DFT results

1. Rh3Fe9B4 [Pm, monoclinic]: DFT-PBE ΔHf -0.2 eV atom⁻¹
2. HfWS4 [I-4, tetragonal]: MACE-MPA-0 (machine-learned potential) ΔHf -0.7 eV atom⁻¹
3. MoIr [P-6m2]: DFT-PBEsol ΔHf -0.2 eV atom⁻¹
4. TiHfSr2O6 [Pmm2, orthorhombic]: SCAN (remark: doubtful: it includes the strain energy of another functional's geometry) ΔHf -3.6 eV atom⁻¹
5. ScYN2 [Fd-3m, cubic]: BLYP (remark: doubtful: it includes the strain energy of another functional's geometry) ΔHf -1.8 eV atom⁻¹
6. InTe3 [R3m, rhombohedral]: PBEsol+SOC (remark: doubtful: it includes the strain energy of another functional's geometry) ΔHf 0.0 eV atom⁻¹
7. InYN2 [R-3m, rhombohedral]: DFT-PBE ΔHf -0.7 eV atom⁻¹
8. Al2Se2Te [R3m]: PBE+D3(BJ) ΔHf -0.6 eV atom⁻¹